* CoPt (space group P-3m1): EAM (force field) lowest optical phonon at the zone centre (negative if imaginary) 61.99 cm⁻¹
* Ru3PtGa4 (space group R-3m): SevenNet-l3i5 (machine-learned potential) lowest optical phonon at the zone centre (negative if imaginary) 68.09 cm⁻¹
* TiCrIrZn (space group F-43m): PBEsol lowest optical phonon at the zone centre (negative if imaginary) 181.2 cm⁻¹
* SrMgPtGa2 (space group Imm2): PBEsol lowest optical phonon at the zone centre (negative if imaginary) 74.13 cm⁻¹
* NiNb2S6 (space group C2/m): rVV10 lowest optical phonon at the zone centre (negative if imaginary) 77.63 cm⁻¹
* W2RuNi2Si4 (space group P3m1): SevenNet-0 (machine-learned potential) (remark: doubtful: it relaxed to a cell whose proportions differ from the given one's by over 8%) lowest optical phonon at the zone centre (negative if imaginary) -41.02 cm⁻¹
* SrZn2Al5 (space group Immm): PBEsol lowest optical phonon at the zone centre (negative if imaginary) 84.77 cm⁻¹
* RhCo4 (space group R-3m): PET-OMat-S (machine-learned potential) lowest optical phonon at the zone centre (negative if imaginary) 81.32 cm⁻¹
* Ca9In4 (space group I4/m): PET-OMat-S (machine-learned potential) lowest optical phonon at the zone centre (negative if imaginary) 45.65 cm⁻¹
* Sc2Au4ZnGa (space group R-3m): PET-OMat-S (machine-learned potential) lowest optical phonon at the zone centre (negative if imaginary) 36.84 cm⁻¹
* Rh2AgSn2 (space group P4/mbm): MACE-MPA-0 (machine-learned potential) lowest optical phonon at the zone centre (negative if imaginary) 44.76 cm⁻¹
* Zn2SeTe (space group Cm): Stillinger-Weber (force field) lowest optical phonon at the zone centre (negative if imaginary) 71.15 cm⁻¹
* Ru2CuAl3 (space group Pmma): PBEsol lowest optical phonon at the zone centre (negative if imaginary) 45.39 cm⁻¹
* CsLaTe2 (space group R-3m): PET-OMat-S+D3(BJ) (machine-learned potential) lowest optical phonon at the zone centre (negative if imaginary) 51.86 cm⁻¹
* BaAuGa2 (space group Cmcm): PET-MAD-S 1.6 (machine-learned potential) lowest optical phonon at the zone centre (negative if imaginary) 50.70 cm⁻¹
* Hf2ZrTi2S10 (space group C2/m): SevenNet-0+D3(BJ) (machine-learned potential) lowest optical phonon at the zone centre (negative if imaginary) 36.49 cm⁻¹